Computed values

| compound | symmetry | system | theory | remark | result |
|---|---|---|---|---|---|
| Mg2ZnO3 | Immm | - | r2SCAN+D3(BJ) | - | calculated smallest direct gap 2.375 eV |
| In₄AgNi | #123 | under 1.5 GPa pressure | HISS | - | DOS within ~0.2 eV of EF 0.263 states/eV per atom |
| HfWN2 | P-6m2 | - | PBEsol | - | DOS within ~0.2 eV of EF 0.392 states/eV per atom; mean Fermi velocity ⟨vF⟩ 6.306 10⁵ m/s |
| Ga₄Co₂Fe | #139 | - | HISS | doubtful: the cell isn't fully relaxed | DOS within ~0.4 eV of EF 0.240 states/eV per atom; spin polarization near the Fermi level -30.06 %; maximum local spin moment 2.670 μB |